When the Y-Fe-Ir compound Y₂FeIr₃ (space group P6₃/mmc, no. 194) is calculated with r2SCAN, the net magnetization is 0.00 μ_B/atom.

We ran r2SCAN on Ca₂(Se₂O₅)(SeO₃) (space group P1̄, no. 2) and found that its net magnetization is 0.00 μ_B/atom.

When KAuTl4 (space group Pmma) is calculated with r2SCAN, the net magnetization is 0.00 μ_B/atom.

We ran r2SCAN on Nb₅Si₃ (niobium silicide) (space group P6₃/mcm, no. 193) and found that its net magnetization is 0.00 μ_B/atom.

When Ga₂SiSe (space group I4̄2d, no. 122) is calculated with r²SCAN+rVV10, the net magnetization is 0.00 μ_B/atom.

When AgCu₃Se₃ (silver copper selenide) (space group R3̄, no. 148) is calculated with r2SCAN, the net magnetization is 0.00 μ_B/atom.

When the Y-Ni-Sn compound Y₂NiSn₆ (space group Amm2, no. 38) is calculated with r2SCAN, the net magnetization is 0.00 μ_B/atom.

When CdCl₂ (cadmium chloride) (space group R3̄m, no. 166) is calculated with rev-vdW-DF2, the net magnetization is 0.00 μ_B/atom.

We ran r²SCAN+rVV10 on CuPt-ordered InGaP₂ (space group R3m, no. 160) and found that its net magnetization is 0.00 μ_B/atom.

When Ag2MnSiSe4 (space group Pc) is calculated with HSE06, the net magnetization is 0.00 μ_B/atom.

We ran r2SCAN on SrRu₂O₆ (strontium ruthenium oxide) (space group P3̄1m, no. 162) and found that its net magnetization is 0.00 μ_B/atom.

We ran r²SCAN+rVV10 on cubic perovskite NaMgF₃ and found that its net magnetization is 0.00 μ_B/atom.

When Sc₂Ni₁₂P₇ (scandium nickel phosphide) (space group P6̄, no. 174) is calculated with r2SCAN, the net magnetization is 0.00 μ_B/atom.

We ran r2SCAN on ScWTc2 (space group Fm-3m) (remark: the magnetic order is undecided) and found that its net magnetization is 0.07 μ_B/atom.

We ran r2SCAN on Sr₂Cu(SeO₃)₂Cl₂ (space group P2₁/c, no. 14) and found that its net magnetization is 0.00 μ_B/atom.

We ran r2SCAN on Nb5Cu4Si4 (space group I4/m) and found that its net magnetization is 0.00 μ_B/atom.